Relaxed structures from a DFT study of an extra O atom in amorphous Zr41Si11N48

They can include metastable forms, forms that only their symmetry keeps from distorting, and reference structures, such as a clean host or a free molecule. Many lattices were held, and may come from another functional. Learned potentials proposed many of the starting structures, and made any amorphous part.

A cell of the glass with one added O atom (54 N, 1 O, 12 Si and 46 Zr atoms), relaxed in r2SCAN:
113
Lattice="11.6141 -0.1849 -0.0059 -0.1854 11.9539 -0.21 -0.006 -0.2082 11.4432" pbc="T T T"
N 3.089 8.226 -0.066
N 10.755 2.701 -0.014
N 9.942 6.046 0.12
N 0.174 8.686 0.138
N 6.412 6.409 0.279
Zr 10.908 10.504 0.291
Zr 3.41 3.623 0.385
N 8.883 11.315 0.402
Zr 0.77 1.745 0.77
N 5.382 3.207 0.795
Si 2.039 11.395 0.878
Zr 8.206 6.898 1.216
Zr 9.573 3.985 1.327
N 3.923 5.425 1.359
Zr 0.091 7.064 1.5
Si 0.916 4.586 1.67
Zr 6.412 9.879 1.825
Si 3.698 0.988 1.879
Zr 6.456 1.704 1.947
N 8.583 2.01 2.013
Zr 5.987 4.883 2.024
Zr 3.063 9.21 2.066
N 10.618 10.41 2.431
N 8.137 5.131 2.457
N 1.897 7.571 2.557
N 6.872 11.688 2.621
Zr 9.279 0.009 2.67
N 7.716 8.44 2.65
N 11.507 1.367 2.894
Zr 3.05 5.901 3.15
N 4.9 9.271 3.119
N 10.774 7.301 3.277
Zr 0.713 11.605 3.377
Zr 1.702 2.888 3.538
N 6.004 3.169 3.537
N 5.271 6.14 3.576
Zr 9.411 8.925 3.757
N 2.164 10.047 3.81
Si 10.633 2.453 3.966
Zr 10.855 5.296 4.197
Zr 8.106 3.272 4.285
N 3.314 3.954 4.309
Zr 0.999 8.385 4.334
Zr 6.354 7.774 4.375
Zr 4.336 1.728 4.545
N 8.675 10.78 4.631
Zr 6.648 11.55 4.706
N 2.3 1.245 4.769
N 0.303 3.585 4.913
Zr 5.254 4.739 5.149
Zr 3.888 9.966 5.15
N 11.496 -0.228 5.402
N 7.577 1.481 5.435
N 8.385 7.785 5.405
N 9.559 4.776 5.635
N 4.831 0.013 5.687
N 6.163 9.536 5.674
Si 3.046 7.195 5.77
N 7.119 4.176 5.898
Zr 9.554 0.551 6.002
Si 11.194 10.2 6.089
Zr 2.249 4.476 6.171
Si 0.672 6.635 6.303
N 5.97 6.504 6.393
Zr 1.297 1.058 6.628
Zr 8.113 9.483 6.596
Zr 8.108 5.929 6.673
Zr 10.855 3.535 6.839
N 4.15 4.014 6.955
Zr 6.93 2.599 7.209
Zr 5.31 8.318 7.308
N 1.389 3.053 7.484
Zr 1.726 9.027 7.636
N 3.785 9.808 7.563
N 0.623 10.874 7.562
N 10.837 1.402 7.7
Zr 4.777 0.074 7.935
N 2.894 0.804 7.972
Zr 5.091 5.355 8.212
Si 7.937 -0.062 8.255
N 7.138 8.876 8.426
Si 9.216 1.919 8.455
N 5.395 2.003 8.576
Zr 3.286 2.834 8.635
Si 1.02 5.713 8.604
Zr 10.474 11.326 8.598
N 7.031 4.686 8.75
N 9 6.521 8.653
N 11.209 4.506 8.857
N 4.957 7.346 9.249
N 0.888 7.335 9.274
Zr 0.136 2.638 9.511
Zr 9.099 4.466 9.587
Zr 7.18 7.092 9.648
O 10.059 9.612 9.694
N 2.01 9.682 9.666
Zr 2.123 -0.147 9.759
N 4.137 11.566 9.836
Zr 4.128 9.375 9.917
N 4.257 4.367 10.022
Zr 10.235 7.413 10.097
Zr 7.875 10.079 10.232
N 2.078 2.231 10.44
Zr 6.281 3.035 10.351
N 0.044 0.229 10.542
Si 1.552 8.303 10.571
N 8.352 8.137 11.006
N 6.763 0.933 11.139
Zr 4.393 6.297 11.104
Zr 8.955 1.254 11.239
N 8.177 3.411 11.156
Si 5.462 -0.156 11.291
N 5.822 10.105 11.252

A cell of the glass with one added O atom (54 N, 1 O, 12 Si and 46 Zr atoms), relaxed in r2SCAN:
113
Lattice="11.8506 0.2072 -0.4821 0.2097 12.0789 -0.1527 -0.4848 -0.1448 11.5306" pbc="T T T"
Zr 4.568 5.114 0.429
N 3.219 6.792 0.546
N 10.602 2.798 0.672
Zr 0.331 1.097 0.854
Zr 7.583 6.222 0.867
Zr 0.311 9.95 0.901
N 7.445 0.574 0.981
Zr 11.007 4.811 0.975
N 2.284 9.312 1.017
N 10.092 9.61 1.168
Zr 5.576 1.644 1.29
Zr 3.188 11.365 1.317
Zr 8.556 2.746 1.424
N 1.417 4.292 1.358
Si 3.571 8.281 1.471
Zr 6.38 10.639 1.499
N 8.882 4.875 1.65
N 5.118 9.014 1.65
Zr 9.487 11.735 1.581
N 11.635 11.916 1.684
O 4.223 3.337 1.793
N 1.903 1.083 2.143
N 5.728 5.765 2.073
Zr 2.114 6.122 2.337
Si 11.506 7.032 2.402
N 4.926 0.081 2.454
N 7.797 7.443 2.518
N 6.718 2.92 2.578
Zr 2.331 3.025 2.804
Zr 9.228 8.831 2.887
N 8.057 10.608 2.923
N 9.256 1.546 3.071
N 3.364 7.728 3.168
Zr 5.719 7.551 3.434
N 2.965 10.989 3.41
Zr 5.197 4.321 3.542
N 3.005 4.86 3.696
Zr 8.997 5.894 3.75
Zr 1.134 11.859 3.669
N 0.719 3.173 4.283
Zr 4.556 12.082 4.313
Zr 7.399 2.071 4.381
Zr 10.59 2.268 4.429
N 10.286 4.405 4.517
Si -0.009 4.755 4.467
Zr 2.738 9.189 4.511
N 9.738 7.675 4.596
N 0.693 9.891 4.743
N 3.527 1.932 4.865
N 5.106 6.069 4.879
Zr 7.473 10.677 4.968
N 6.74 8.632 5.09
N 6.139 3.479 5.337
N 6.399 0.588 5.416
N 0.712 5.856 5.541
Zr 2.999 5.996 5.536
N 8.082 5.632 5.578
Zr -0.057 7.881 5.555
N 0.292 0.771 5.695
Si 5.234 9.553 5.726
N 8.995 2.272 5.846
Zr 1.941 2.448 6.027
N 2.28 7.909 6.136
Zr 8.404 7.771 6.336
Si 9.757 10.425 6.305
Zr 9.358 4.176 6.545
Zr 6.151 5.376 6.528
Zr 0.473 11.046 6.522
Zr 5.221 2.129 6.736
N 2.501 4.395 6.869
Si 3.282 11.353 6.877
N 11.448 3.619 7.087
Zr 8.231 0.781 7.259
Zr 0.529 5.234 7.588
Si 10.752 7.458 7.66
Zr 3.577 8.451 7.774
N 5.337 3.873 7.904
N 4.434 6.535 7.851
N 7.359 6.68 7.909
Zr 5.621 11.117 8.041
Si 8.198 10.178 8.098
N 6.452 1.118 8.335
Si 2.888 1.308 8.343
N 0.414 11.534 8.533
Zr -0.117 1.572 8.607
N 8.471 4.132 8.641
Zr 3.513 4.799 8.612
N 9.729 1.232 8.715
N 5.242 9.152 9.08
Zr 10.492 11.195 9.078
N 2.111 8.889 9.227
Zr 9.157 6.048 9.265
N 1.552 5.662 9.395
Zr 6.134 7.205 9.363
Zr 2.109 10.942 9.544
Zr 6.529 3.585 9.55
Zr 9.65 2.936 10.038
Zr 1.015 7.602 10.219
N 11.025 9.086 10.184
Si 3.975 2.13 10.32
Si 6.272 9.879 10.323
Zr 7.405 0.352 10.425
N 0.102 2.229 10.491
N 3.049 3.623 10.523
N 10.579 4.96 10.485
N 5.678 5.334 10.637
N 8.037 7.101 10.712
Si 4.517 11.679 10.713
N 7.735 2.443 10.823
Zr 0.951 4.073 10.789
Zr 8.959 9.053 10.762
N 9.415 11.524 10.915
N 0.889 11.362 11.307

A cell of the glass after its guest was taken out (54 N, 12 Si and 46 Zr atoms), relaxed in r2SCAN:
112
Lattice="11.8506 0.2072 -0.4821 0.2097 12.0789 -0.1527 -0.4848 -0.1448 11.5306" pbc="T T T"
Zr 4.616 5.095 0.403
N 3.213 6.786 0.474
N 10.591 2.779 0.631
Zr 0.376 1.102 0.825
Zr 7.586 6.265 0.832
Zr 11.014 4.784 0.949
N 2.252 9.238 0.91
Zr 0.308 9.96 0.874
N 7.459 0.56 0.972
Zr 5.456 1.745 1.211
N 10.066 9.616 1.172
N 1.412 4.278 1.321
Zr 3.21 11.285 1.273
Zr 8.541 2.744 1.39
Si 3.578 8.267 1.405
N 5.056 9.146 1.539
Zr 6.403 10.701 1.494
N 8.883 4.894 1.602
Zr 9.495 11.755 1.575
N 11.646 11.934 1.653
N 4.235 3.376 1.829
N 5.721 5.842 1.991
N 1.928 1.057 2.13
Zr 2.139 6.11 2.317
N 4.909 0.086 2.396
Si 11.534 6.991 2.409
N 6.739 2.917 2.523
N 7.809 7.476 2.501
Zr 2.419 3.026 2.749
Zr 9.226 8.852 2.917
N 8.057 10.647 2.939
N 9.255 1.553 3.053
N 3.401 7.739 3.089
N 2.922 10.944 3.334
Zr 5.234 4.354 3.453
Zr 5.69 7.586 3.457
Zr 1.155 11.92 3.614
N 2.963 4.875 3.72
Zr 9.02 5.9 3.711
Zr 7.371 2.053 4.326
N 0.7 3.113 4.28
Zr 4.523 12.05 4.283
Zr 10.576 2.255 4.429
N 10.275 4.386 4.487
Si 0.004 4.704 4.465
Zr 2.714 9.173 4.503
N 9.763 7.668 4.587
N 0.656 9.831 4.738
N 5.117 6.112 4.833
N 3.522 1.867 4.905
Zr 7.447 10.687 4.968
N 6.783 8.657 5.107
N 6.153 3.491 5.256
N 6.357 0.598 5.452
N 8.111 5.655 5.548
Zr 3.002 5.957 5.537
Zr -0.017 7.805 5.546
N 0.703 5.784 5.576
N 0.273 0.742 5.679
Si 5.195 9.547 5.678
N 8.942 2.289 5.828
Zr 1.927 2.429 6.006
N 2.258 7.843 6.097
Zr 8.44 7.791 6.317
Si 9.708 10.479 6.297
Zr 9.356 4.194 6.519
Zr 6.18 5.409 6.463
Zr 0.479 11.015 6.468
Zr 5.19 2.184 6.671
Si 3.244 11.154 6.713
N 2.511 4.342 6.859
N 11.436 3.582 7.072
Zr 8.199 0.857 7.276
Zr 0.567 5.169 7.623
Si 10.796 7.413 7.667
Zr 3.56 8.466 7.724
N 5.397 3.926 7.801
N 4.459 6.532 7.788
N 7.394 6.706 7.874
Zr 5.516 11.253 8.005
Si 8.107 10.261 8.061
N 6.41 1.251 8.322
Si 2.928 1.351 8.434
N 0.393 11.485 8.514
Zr -0.079 1.531 8.572
N 8.459 4.127 8.619
Zr 3.577 4.776 8.566
N 9.72 1.169 8.695
N 5.268 9.115 9.019
Zr 10.48 11.153 9.04
N 2.156 8.861 9.245
Zr 9.13 6.048 9.253
Zr 6.088 7.168 9.288
Zr 6.446 3.524 9.515
N 1.64 5.556 9.452
Zr 2.124 10.954 9.482
Zr 9.634 2.921 10.002
N 11.004 9.116 10.179
Zr 1.146 7.588 10.327
Si 6.068 9.975 10.302
Zr 7.373 0.339 10.448
Si 3.606 2.632 10.409
N 0.054 2.191 10.454
N 10.591 4.933 10.455
N 5.723 5.362 10.6
Si 4.54 11.853 10.583
N 8.018 7.169 10.667
N 7.695 2.429 10.796
Zr 0.939 4.016 10.782
Zr 8.95 9.09 10.789
N 9.394 11.484 10.89
N 0.933 11.355 11.292

A cell of the glass after its guest was taken out (54 N, 12 Si and 46 Zr atoms), relaxed in r2SCAN:
112
Lattice="11.8506 0.2072 -0.4821 0.2097 12.0789 -0.1527 -0.4848 -0.1448 11.5306" pbc="T T T"
Zr 4.62 5.112 0.409
N 3.212 6.781 0.464
N 10.595 2.771 0.645
Zr 0.376 1.095 0.837
Zr 7.595 6.256 0.848
N 2.222 9.221 0.877
Zr 0.289 9.948 0.867
N 7.422 0.592 0.992
Zr 11.017 4.779 0.974
N 10.054 9.611 1.163
Zr 5.471 1.787 1.256
N 1.415 4.279 1.346
Zr 3.231 11.26 1.273
Zr 8.544 2.739 1.395
Si 3.575 8.284 1.357
N 4.981 9.277 1.401
Zr 6.425 10.745 1.465
N 8.889 4.887 1.622
Zr 9.492 11.749 1.558
N 11.636 11.93 1.655
N 4.223 3.388 1.834
N 5.715 5.848 1.983
N 1.932 1.056 2.131
Zr 2.16 6.115 2.33
N 4.889 0.1 2.353
Si 11.553 6.977 2.435
N 6.739 2.94 2.545
N 7.807 7.467 2.51
Zr 2.415 3.018 2.777
Zr 9.221 8.857 2.912
N 8.05 10.64 2.928
N 3.449 7.767 3.045
N 9.249 1.551 3.055
N 2.931 10.932 3.314
Zr 5.235 4.36 3.463
Zr 5.69 7.58 3.484
Zr 1.155 11.894 3.611
N 2.977 4.889 3.734
Zr 9.034 5.903 3.73
Zr 7.381 2.067 4.343
N 0.727 3.111 4.313
Zr 4.535 12.054 4.268
Zr 10.577 2.247 4.428
N 10.293 4.383 4.493
Si 0.025 4.701 4.487
Zr 2.715 9.163 4.489
N 9.768 7.676 4.591
N 0.661 9.819 4.714
N 5.136 6.12 4.832
N 3.51 1.864 4.888
Zr 7.435 10.688 4.962
N 6.789 8.646 5.115
N 6.153 3.506 5.263
N 6.34 0.606 5.429
N 8.137 5.65 5.575
N 0.73 5.764 5.609
Zr 3.012 5.938 5.573
Zr -0.007 7.791 5.556
N 0.262 0.726 5.667
Si 5.201 9.537 5.681
N 8.958 2.287 5.832
Zr 1.922 2.387 6.015
N 2.263 7.829 6.075
Zr 8.453 7.804 6.328
Si 9.684 10.468 6.314
Zr 9.386 4.188 6.526
Zr 6.198 5.425 6.48
Zr 0.437 10.996 6.451
Zr 5.219 2.192 6.681
Si 3.208 11.125 6.67
N 2.549 4.301 6.891
N 11.491 3.541 7.06
Zr 8.2 0.836 7.268
Zr 0.586 5.141 7.641
Si 10.808 7.374 7.672
Zr 3.551 8.464 7.721
N 5.424 3.94 7.806
N 4.446 6.54 7.763
N 7.386 6.723 7.894
Zr 5.49 11.238 7.982
Si 8.077 10.241 8.103
N 6.427 1.25 8.326
Si 3.018 1.216 8.425
N 0.379 11.454 8.495
Zr -0.09 1.505 8.589
N 8.487 4.127 8.628
Zr 3.61 4.801 8.577
N 9.748 1.199 8.688
Zr 10.431 11.174 9.047
N 5.144 9.23 9.074
N 2.111 8.813 9.224
Zr 9.152 6.034 9.259
Zr 6.133 7.246 9.328
Zr 6.478 3.56 9.519
N 1.67 5.516 9.474
Zr 2.041 10.888 9.502
Zr 9.635 2.904 10.016
N 11.001 9.084 10.173
Si 6.228 9.934 10.242
Zr 1.121 7.56 10.336
Zr 7.284 0.336 10.449
Si 3.682 2.618 10.402
N 0.087 2.182 10.467
N 10.62 4.926 10.476
Si 4.108 0.157 10.554
N 5.695 5.398 10.563
N 8.039 7.119 10.69
N 7.695 2.433 10.8
Zr 0.91 4.021 10.809
Zr 8.952 9.061 10.755
N 9.329 11.479 10.89
N 0.878 11.34 11.282

A cell of the glass after its guest was taken out (54 N, 12 Si and 46 Zr atoms), relaxed in r2SCAN:
112
Lattice="11.8506 0.2072 -0.4821 0.2097 12.0789 -0.1527 -0.4848 -0.1448 11.5306" pbc="T T T"
Zr 4.589 5.151 0.349
N 3.199 6.804 0.512
N 10.592 2.783 0.68
Zr 0.379 1.143 0.864
Zr 7.586 6.226 0.854
Zr 0.331 9.983 0.885
N 7.464 0.568 1.008
Zr 11.004 4.792 0.995
N 2.299 9.34 1.015
N 10.114 9.61 1.173
Zr 5.576 1.601 1.324
Zr 3.204 11.374 1.332
Zr 8.541 2.738 1.43
N 1.45 4.234 1.357
Si 3.566 8.277 1.453
Zr 6.403 10.586 1.516
N 8.88 4.871 1.645
N 5.129 8.978 1.636
Zr 9.503 11.738 1.577
N 11.648 11.943 1.675
N 5.72 5.744 2.046
N 1.941 1.073 2.168
Zr 2.142 6.079 2.297
N 5.146 12.082 2.296
Si 11.534 7.016 2.393
N 7.799 7.441 2.507
N 6.665 2.92 2.567
Zr 2.315 3.005 2.871
Zr 9.24 8.824 2.881
N 8.079 10.596 2.929
N 9.247 1.561 3.082
N 3.363 7.71 3.146
Zr 5.717 7.529 3.415
N 2.962 10.985 3.419
Zr 5.2 4.307 3.539
N 3.032 4.837 3.668
Zr 9 5.886 3.74
Zr 1.127 11.844 3.684
N 0.731 3.161 4.316
Zr 4.556 12.076 4.324
Zr 7.392 2.078 4.388
Zr 10.587 2.263 4.449
N 10.289 4.4 4.515
Si -0.007 4.746 4.463
Zr 2.738 9.174 4.485
N 9.743 7.664 4.582
N 0.693 9.889 4.742
N 5.104 6.077 4.882
N 3.539 1.895 4.967
Zr 7.483 10.674 4.972
N 6.74 8.633 5.075
N 6.145 3.476 5.338
N 6.411 0.584 5.415
N 0.711 5.864 5.519
Zr 2.998 5.988 5.5
Zr -0.059 7.881 5.546
N 8.084 5.626 5.566
N 0.284 0.754 5.712
Si 5.235 9.545 5.709
N 8.986 2.277 5.853
Zr 1.923 2.429 6.082
N 2.289 7.908 6.121
Zr 8.398 7.764 6.319
Si 9.768 10.42 6.303
Zr 6.153 5.368 6.514
Zr 0.491 11.035 6.541
Zr 9.358 4.179 6.552
Zr 5.195 2.119 6.73
N 2.49 4.401 6.843
Si 3.283 11.396 6.905
N 11.458 3.601 7.068
Zr 8.224 0.791 7.265
Zr 0.524 5.231 7.563
Si 10.736 7.451 7.647
Zr 3.568 8.45 7.756
N 5.328 3.869 7.888
N 4.44 6.54 7.868
N 7.364 6.679 7.891
Zr 5.625 11.111 8.03
Si 8.197 10.19 8.073
N 6.446 1.133 8.338
Si 2.911 1.333 8.448
Zr -0.104 1.574 8.621
N 8.47 4.133 8.645
Zr 3.508 4.787 8.585
N 0.412 11.534 8.55
N 9.733 1.235 8.716
N 5.251 9.131 9.08
Zr 10.476 11.212 9.073
N 2.109 8.902 9.205
Zr 9.144 6.057 9.27
Zr 6.117 7.185 9.333
N 1.519 5.694 9.356
Zr 6.518 3.551 9.533
Zr 2.116 10.952 9.55
Zr 9.642 2.936 10.044
Zr 1.002 7.612 10.184
N 11.027 9.113 10.177
Si 6.218 9.905 10.334
Zr 7.355 0.358 10.448
Si 3.937 2.222 10.525
N 0.098 2.258 10.495
N 3.01 3.732 10.49
N 10.56 4.972 10.508
N 5.714 5.339 10.604
N 8.014 7.142 10.695
Si 4.554 11.708 10.694
N 7.73 2.436 10.824
Zr 0.925 4.113 10.779
Zr 8.974 9.082 10.775
N 9.375 11.487 10.91
N 0.902 11.399 11.313

A cell of the glass with one added O atom (54 N, 1 O, 12 Si and 46 Zr atoms), relaxed in r2SCAN:
113
Lattice="11.8506 0.2072 -0.4821 0.2097 12.0789 -0.1527 -0.4848 -0.1448 11.5306" pbc="T T T"
N 1.469 11.484 -0.191
Zr 4.577 5.008 0.521
N 10.598 2.756 0.679
N 3.309 6.745 0.724
Zr 0.353 1.072 0.84
Zr 0.322 9.946 0.801
Zr 11.007 4.702 0.936
Zr 7.525 6.238 0.877
N 2.29 9.211 0.995
N 7.425 0.567 1.055
N 10.116 9.481 1.206
Zr 5.466 1.71 1.257
N 1.467 4.27 1.281
Zr 3.183 11.286 1.3
Zr 8.535 2.731 1.425
N 8.942 4.936 1.608
Zr 6.368 10.67 1.592
Zr 9.476 11.749 1.599
N 11.652 11.82 1.624
Si 3.542 8.247 1.66
N 5.065 9.03 1.822
N 4.245 3.324 1.914
N 5.743 5.789 2.072
N 1.869 1.042 2.179
N 4.866 0.078 2.425
Zr 1.975 6.042 2.469
N 7.816 7.473 2.537
N 6.773 2.947 2.557
O 11.79 5.825 2.611
Zr 2.442 2.951 2.831
N 8.064 10.655 2.944
Zr 9.194 8.9 2.959
N 9.308 1.534 3.059
N 3.189 7.678 3.28
N 2.912 10.937 3.381
Zr 5.238 4.318 3.53
Zr 5.744 7.578 3.492
Zr 1.111 11.851 3.632
N 2.954 4.899 3.706
Zr 8.994 5.868 3.746
N 0.761 3.159 4.349
Zr 4.523 12.055 4.304
Zr 7.416 2.069 4.355
Zr 10.609 2.281 4.449
N 9.971 7.564 4.414
N 10.298 4.42 4.475
Si 0.038 4.706 4.533
Zr 2.701 9.23 4.618
N 0.646 9.813 4.784
N 3.542 1.928 4.861
N 5.115 6.086 4.886
Zr 7.44 10.7 5.005
N 6.811 8.638 5.104
N 6.189 3.488 5.298
N 6.377 0.608 5.398
N 0.713 5.896 5.538
N 8.12 5.683 5.577
Zr 3.045 6.055 5.558
N 0.291 0.757 5.685
Si 5.216 9.565 5.715
N 8.985 2.32 5.83
Zr -0.026 7.889 5.773
Zr 1.968 2.377 6.053
N 2.233 7.898 6.227
Si 9.769 10.431 6.211
Zr 8.418 7.765 6.302
Zr 6.187 5.389 6.51
Zr 0.545 11.059 6.527
Zr 9.382 4.191 6.599
Zr 5.208 2.139 6.66
N 2.539 4.38 6.796
Si 3.278 11.26 6.795
N 11.457 3.631 7.068
Zr 8.149 0.853 7.248
Zr 0.677 5.14 7.588
Si 10.754 7.279 7.646
N 5.43 3.882 7.818
N 4.418 6.507 7.807
Zr 3.593 8.509 7.76
N 7.356 6.737 7.902
Si 8.155 10.234 7.926
Zr 5.592 11.168 8.067
N 6.37 1.148 8.355
Si 2.872 1.436 8.511
Zr 3.614 4.652 8.545
N 0.346 11.514 8.546
N 9.688 1.276 8.618
Zr -0.1 1.548 8.582
N 8.411 4.115 8.608
Zr 10.361 11.275 9.005
N 5.32 9.082 9.081
Zr 8.989 6.094 9.327
Zr 5.999 7.11 9.328
N 2.312 8.941 9.329
N 1.73 5.495 9.475
Zr 2.133 10.997 9.496
Zr 6.389 3.487 9.583
Si 11.053 7.748 9.928
Zr 9.579 2.917 9.988
N 10.758 9.467 10.058
N 10.56 4.83 10.445
Si 6.002 9.961 10.422
Zr 7.281 0.335 10.516
N 0.028 2.129 10.486
Si 3.657 2.599 10.453
Zr 1.842 7.384 10.495
N 5.649 5.288 10.663
N 7.79 7.174 10.708
Si 4.509 11.817 10.659
N 7.674 2.424 10.843
Zr 0.881 3.972 10.77
Zr 8.798 9.092 10.854
N 9.31 11.558 10.922

A cell of the glass after its guest was taken out (54 N, 12 Si and 46 Zr atoms), relaxed in r2SCAN:
112
Lattice="11.8506 0.2072 -0.4821 0.2097 12.0789 -0.1527 -0.4848 -0.1448 11.5306" pbc="T T T"
N 1.478 11.468 -0.184
Zr 4.54 5.021 0.553
N 10.59 2.739 0.692
Zr 0.352 1.057 0.827
N 3.25 6.733 0.783
Zr 0.309 9.941 0.816
Zr 7.522 6.206 0.876
Zr 11.003 4.663 0.994
N 7.439 0.565 1.063
N 2.259 9.207 1.069
N 10.117 9.469 1.191
Zr 5.466 1.693 1.251
N 1.41 4.352 1.324
Zr 3.18 11.271 1.316
Zr 8.52 2.7 1.442
Zr 6.356 10.649 1.595
Zr 9.48 11.741 1.607
N 11.659 11.819 1.638
N 8.941 4.917 1.651
Si 3.51 8.224 1.712
N 5.035 9.025 1.842
N 4.249 3.313 1.892
N 5.742 5.772 2.079
N 1.877 1.046 2.156
N 4.87 0.073 2.429
N 7.798 7.455 2.518
N 6.769 2.928 2.57
Zr 1.896 6.046 2.631
Zr 2.419 2.977 2.764
Zr 9.175 8.874 2.927
N 8.061 10.642 2.936
N 9.316 1.526 3.079
N 3.214 7.669 3.351
N 2.915 10.969 3.408
Zr 5.237 4.292 3.542
Zr 5.748 7.564 3.483
Zr 1.116 11.89 3.642
N 3.013 4.866 3.686
Zr 9.018 5.83 3.734
N 0.748 3.081 4.321
Si 0.017 4.674 4.315
Zr 4.543 12.071 4.311
Zr 7.427 2.065 4.374
N 9.981 7.549 4.351
Zr 10.613 2.271 4.48
N 10.348 4.427 4.549
Zr 2.718 9.265 4.637
N 0.661 9.836 4.778
N 3.569 1.926 4.888
N 5.138 6.072 4.886
Zr 7.458 10.691 5.002
N 0.803 5.993 5.117
N 6.814 8.638 5.082
N 6.195 3.476 5.315
N 6.392 0.597 5.397
Zr 3.077 6.115 5.518
N 8.126 5.672 5.575
N 0.292 0.753 5.729
Zr -0.006 7.899 5.678
Si 5.231 9.56 5.727
N 8.992 2.324 5.855
Zr 1.975 2.415 6.032
Si 9.786 10.426 6.205
Zr 8.408 7.744 6.281
N 2.211 7.919 6.262
Zr 6.192 5.37 6.518
Zr 0.562 11.054 6.547
Zr 9.393 4.206 6.612
Zr 5.208 2.119 6.672
N 2.502 4.44 6.724
Si 3.307 11.295 6.833
N 11.471 3.669 7.119
Zr 8.159 0.845 7.257
Zr 0.682 5.17 7.51
Si 10.748 7.281 7.56
N 5.409 3.873 7.824
N 4.414 6.504 7.818
Zr 3.589 8.506 7.781
N 7.354 6.74 7.894
Si 8.184 10.217 7.918
Zr 5.631 11.131 8.078
N 6.371 1.122 8.356
Si 2.835 1.484 8.514
Zr 3.583 4.629 8.523
N 9.686 1.287 8.634
Zr -0.094 1.57 8.597
N 8.395 4.123 8.627
N 0.355 11.527 8.559
Zr 10.372 11.284 9.011
N 5.337 9.072 9.089
Zr 8.999 6.102 9.317
Zr 5.996 7.096 9.329
N 1.659 5.517 9.417
N 2.332 8.948 9.371
Zr 2.147 11.012 9.512
Zr 6.369 3.5 9.6
Si 11.074 7.776 9.837
Zr 9.562 2.927 10.005
N 10.762 9.474 10.053
Si 6.02 9.94 10.441
Zr 7.291 0.334 10.523
N 0.027 2.158 10.506
Si 3.629 2.612 10.454
N 10.53 4.838 10.486
Zr 1.853 7.374 10.513
N 5.628 5.289 10.676
N 7.808 7.152 10.709
Si 4.532 11.796 10.671
Zr 0.807 4.038 10.766
Zr 8.802 9.082 10.836
N 7.653 2.431 10.854
N 9.325 11.565 10.932

A cell of the glass after its guest was taken out (54 N, 12 Si and 46 Zr atoms), relaxed in r2SCAN:
112
Lattice="11.8506 0.2072 -0.4821 0.2097 12.0789 -0.1527 -0.4848 -0.1448 11.5306" pbc="T T T"
Zr 4.602 5.089 0.409
N 3.213 6.804 0.48
N 10.579 2.779 0.636
Zr 0.354 1.104 0.834
Zr 7.586 6.25 0.828
N 2.283 9.277 0.934
Zr 0.321 9.959 0.876
N 7.462 0.54 0.971
Zr 11.002 4.786 0.954
Zr 5.466 1.736 1.204
N 10.079 9.605 1.156
N 1.403 4.282 1.302
Zr 3.198 11.335 1.292
Zr 8.534 2.732 1.395
Si 3.584 8.274 1.424
Zr 6.399 10.69 1.507
N 8.878 4.884 1.607
N 5.096 9.087 1.607
Zr 9.494 11.739 1.57
N 11.641 11.928 1.656
N 4.231 3.382 1.813
N 5.713 5.823 1.986
N 1.915 1.063 2.132
Zr 2.12 6.111 2.296
N 4.91 0.101 2.397
Si 11.522 7.013 2.393
N 6.735 2.917 2.525
N 7.805 7.454 2.5
Zr 2.409 3.03 2.737
Zr 9.234 8.831 2.891
N 8.062 10.618 2.92
N 9.259 1.547 3.05
N 3.372 7.732 3.11
Zr 5.712 7.579 3.431
N 2.948 10.97 3.361
Zr 5.221 4.337 3.46
Zr 1.139 11.884 3.635
N 2.949 4.885 3.702
Zr 9.009 5.89 3.712
Zr 7.383 2.063 4.333
N 0.705 3.146 4.279
Zr 4.55 12.069 4.28
Zr 10.584 2.264 4.418
N 10.277 4.393 4.493
Si 0 4.732 4.466
Zr 2.735 9.181 4.472
N 9.756 7.66 4.579
N 0.69 9.886 4.724
N 5.102 6.098 4.835
N 3.538 1.891 4.885
Zr 7.476 10.675 4.957
N 6.758 8.638 5.079
N 6.143 3.474 5.273
N 6.392 0.585 5.405
N 8.087 5.643 5.538
Zr 2.99 5.991 5.504
Zr -0.043 7.857 5.549
N 0.688 5.841 5.561
N 0.288 0.759 5.69
Si 5.221 9.545 5.673
N 8.966 2.277 5.828
Zr 1.935 2.447 5.993
N 2.27 7.917 6.114
Si 9.771 10.456 6.246
Zr 8.433 7.772 6.317
Zr 9.341 4.185 6.522
Zr 6.163 5.383 6.458
Zr 0.531 11.037 6.496
Zr 5.186 2.129 6.674
N 2.49 4.39 6.816
Si 3.3 11.411 6.869
N 11.402 3.639 7.096
Zr 8.202 0.81 7.247
Zr 0.551 5.213 7.612
Si 10.777 7.436 7.673
Zr 3.57 8.452 7.737
N 5.38 3.886 7.808
N 4.439 6.525 7.819
N 7.38 6.684 7.872
Si 8.205 10.207 8.008
Zr 5.638 11.12 8.004
N 6.399 1.14 8.303
Si 2.808 1.454 8.429
Zr 3.552 4.727 8.533
N 0.404 11.521 8.523
Zr -0.144 1.563 8.553
N 8.438 4.122 8.63
N 9.689 1.178 8.697
N 5.284 9.098 9.045
Zr 10.494 11.176 9.047
Zr 9.127 6.042 9.246
N 2.164 8.887 9.243
Zr 6.087 7.142 9.296
Zr 6.446 3.539 9.525
N 1.634 5.559 9.452
Zr 2.129 10.972 9.509
Zr 9.61 2.914 10.011
N 11.043 9.088 10.184
Zr 1.147 7.595 10.314
Zr 7.376 0.324 10.436
N 0.019 2.185 10.45
Si 3.583 2.569 10.422
Si 6.094 9.937 10.352
N 10.58 4.926 10.457
N 5.724 5.336 10.608
Si 4.565 11.815 10.601
N 8.02 7.157 10.667
N 7.667 2.42 10.801
Zr 0.889 4.016 10.761
Zr 8.977 9.075 10.767
N 9.404 11.475 10.884
N 0.919 11.367 11.295
